DFT results

## amorphous Si<sub>3</sub>N<sub>4</sub> (NH<sub>2</sub>: 4.3 nm⁻², NH: 4.3 nm⁻²), surface N atom (bonded to 2 H and Si, and to B of the adsorbate; 0.9 Å below the adsorbate-free surface's top heavy atom) beside reacted B2H6 (rearranged), adsorbate coverage of 0.86 per nm²
HSE06 ΔSCF on r2SCAN+rVV10 geometries results
remark: its lab check passed, but had no case like this; one small patch, and a learned potential made the glass; the surface is metastable, as it has a lower form; other products may be lower
N 1s core-electron binding energy (CEBE) from the adsorbate-free substrate's vacuum level on a scale anchored to one measured line: 404.08 eV
ΔBE(N 1s) vs. the substrate peak: 3.01 eV

## amorphous SiO<sub>2</sub> with 4.1 OH groups/nm², N atom (bonded to 3 C; one of 2 alike) of intact adsorbed 1,3-dimethylimidazol-2-ylidene, adsorbate coverage of 0.69 per nm²
PBEsol ΔSCF on r2SCAN+rVV10 geometries results
remark: its lab check passed, but had no case like this; one small patch, and a learned potential made the glass; the surface is metastable, as it has a lower form; at best metastable, as a reacted form is lower
N 1s core-electron binding energy (CEBE) from the adsorbate-free substrate's vacuum level on a scale anchored to one measured line: 407.27 eV